A Si atom (bonded to 1 O at 1.60 Å and 3 N at 1.71 to 1.76 Å; 1.1 Å into the amorphous Si3N4 from the interface) in a stack of SiO2 on Si3N4 (model 2) was studied in PBEsol ΔSCF on HSE06 geometries (remark: atoms' shifts narrowly missed their lab check; one small model of the interface; the frozen core made Si's shifts 12% too large in test molecules), where its Si 2p core-level shift with respect to the mean binding energy in the a-Si₃N₄ interior equals 0.24 eV, its initial-state contribution to the Si 2p core-level shift relative to the mean line inside the amorphous Si₃N₄ equals 0.01 eV and its Si 2p final-state shift vs. the mean BE inside the a-Si₃N₄ layer equals 0.23 eV.